Calculated properties

Within r²SCAN, substitutional Ga paired with substitutional S (Ga_Si–S_Si) in Si (M_tot = 0 μ_B at q = +1, M_tot = 1 μ_B at q = 0) (remark: such energies were too low in their lab check) is found to have an Eem^vert (e⁻ capture, initial q = +1) of 0.11 eV, a vertical optical ionization energy, electron to the conduction band, initial charge state 0 of 0.18 eV, a vertical PL energy, valence band hole captured by the defect at q = 0 of 0.59 eV and a vertical photoionisation energy for hole release from charge state +1 of 0.66 eV.

Na on Ta's site in Ta2AlC in P63/mmc was studied in r²SCAN, where its Na site moment, m(Na) equals 0 Bohr magnetons, its Ω_rel equals 4.7 Å3, its closest Na-C contact equals 2.33 Å and its closest Na-Al contact equals 2.78 Å.

the transition state of the gas-phase silylation Ir(acac)(cod) + SiHCl3 → Ir(SiCl3)(cod) + Hacac (singlet path, step 2 of 2; Hacac: acetylacetone (enol), acac: acetylacetonate, cod: 1,5-cyclooctadiene) was studied in ωB97X-D3(BJ), where its absolute frequency of the imaginary mode equals 86 cm⁻¹, its bond length d_Ir–H of the additional bond between the two reacting species equals 1.54 Å, its Ir–H Mayer BO (additional inter-reactant bond) equals 0.85 and its overall charge on the first reactant's atoms by Hirshfeld (stockholder) partitioning equals 0.15 e.

An O atom (bonded to 2 In and 1 Ga; 2.65 Å from the defect) at an O vacancy (charge +2; the missing O was bonded to 1 In, 2 Ga and 1 Zn; nearest metals In at 2.3 Å, Zn at 2.4 Å, Ga at 2.6 Å, Ga at 2.7 Å and Ga at 3.1 Å) in amorphous In-Ga-Zn oxide (In:Ga:Zn = 3:2:1) was studied in LAK on r2SCAN geometries (remark: such values missed their lab check; a learned potential made the glass), where its electric quadrupole coupling constant C_Q of the O-17 nucleus equals 4.80 MHz.

Within harmonic transition-state theory on RPBE//rev-vdW-DF2, CH₃CH₂OH* → CH₂CH₂OH* + H* on Mo(110) precovered with 10.7 CO/nm² (A = 1.12 nm²) (remark: the barrier may be too high, as the path starts above the reactants' lowest state) is found to have a log₁₀(k_−1/s⁻¹), reverse step, per site with θ = 1 for each reacting adsorbate, T = 300 °C of 4.7 and a log10 of the reactive sticking coefficient at 300 °C, neglecting site blocking by the layer of -30.7.

A surface Zn atom (bonded to 4 O; 1.4 Å below the adsorbate-free surface's top heavy atom) beside the adsorbed product of the step OH* + NH3 → NH2* + H2O on hydroxylated wurtzite ZnO(0001), with 5.6 bridging OH per nm² (coverage 0.92 per nm²) was studied in r2SCAN ΔSCF on r2SCAN+rVV10 geometries (remark: the slab has an unscreened polarization field; the slab's own field lowers the top's lines by roughly 0.2 eV against the substrate's; its calibration, in a metal, may not carry over; the product may have lower forms), where its Zn 2p3/2 BE (vs. E_vac of the adsorbate-free surface, one-point calibration to experiment) equals 1024.77 eV.

Within HSE06 ΔSCF on r2SCAN+rVV10 geometries, a Cl atom (bonded to Hf of the surface) of reacted HCl (split into Cl (on Hf) and H (on O)) on fluorinated monoclinic HfO₂(001) with 7.6 × 10¹⁴ bridging F atoms/cm² (adsorption density 0.95 nm⁻²) (remark: not checked against measurements; one of several forms of this termination; the surface is metastable, as it has a lower form; other products may be lower) is found to have a Cl 2p3/2 binding energy minus that of Cl bonded to H in gaseous HCl of -3.69 eV.

Within PBE0-D3(BJ) on a saddle from the learned potential OrbMol-v2, the gas-phase formation of RuH(O)F₃ and GeH₃F from RuOF₄ and GeH₄ via ligand exchange (remark: not checked against measurements; DFT didn't confirm this saddle) is found to have a saddle-point electronic energy on the singlet PES relative to the reactant asymptote of 25.5 kJ/mol.